Calculations on a (10-11) slab of VNb3Se6 (space group P6322, no. 182) (terminated by Se over Nb, Se, Se, Nb, Se, Se, Nb, Se and V) with r2SCAN yield an E_vac − E_F of 4.8 eV.

Calculations on O on the N site in AlZn2O2N (space group Cmc21, no. 36) with HSE06 yield an E(+1/0) - E_VBM of 3.26 eV and a donor ionization energy (+1/0) of 0.05 eV.

With r2SCAN, we obtain for a (010) slab of Ca2P2S6 (space group P21/c, no. 14) (terminated by a half layer of S over a half layer of S and CaP, from the bulk band edges) an EA of 3.1 eV.

With r²SCAN with HSE06 band edges, we obtain for H in an interstitial position in rutile MgF2 (in the growth that favours it most) (remark: further charges may be stable) an E_form (E_F at midgap) of 1.89 eV.